HISS gives a Zr dopant on a Ga site in GaAs (gallium(III) arsenide) (total magnetic moment 0 μB for q = +1 and 1 μB for q = 0) (remark: such values missed their lab check) a vertical emission energy if radiative (electron capture at charge +1) of 0.51 eV, a vertical photoionization energy (electron release from charge 0) of 0.71 eV, a vertical emission energy if radiative (hole capture at charge 0) of 1.00 eV and a vertical photoionization energy (hole release from charge +1) of 1.21 eV.
DD-r2SCAN predicts that a Pt dopant on a Zr site in monoclinic zirconium oxide [No. 14] (total magnetic moment 0 μB for q = 0 and 1 μB for q = -1) (remark: one charge is never the lowest (negative U); the host also self-traps holes; such values missed their lab check) has a vertical emission energy if radiative (hole capture at charge -1) of 2.07 eV and a vertical photoionization energy (hole release from charge 0) of 5.08 eV.
r2SCAN gives B on the N site in c-boron nitride (total magnetic moment 2 μB for q = 0 and 1 μB for q = -1) (remark: the spin is unsure; such energies were too low in their lab check) a vertical emission energy if radiative (electron capture at charge 0) of 2.22 eV, a vertical photoionization energy (electron release from charge -1) of 3.67 eV, a vertical emission energy if radiative (hole capture at charge -1) of 1.32 eV and a vertical photoionization energy (hole release from charge 0) of 2.78 eV.
HISS gives interstitial H in cubic Y2O3 [Ia-3] (net spin 1 μB at charge 0 and 0 μB at charge -1, in a metastable form at charge 0) (remark: one charge is never the lowest (negative U); such values missed their lab check) a vertical emission energy if radiative (electron capture at charge 0) of 2.43 eV and a vertical photoionization energy (electron release from charge -1) of 5.60 eV.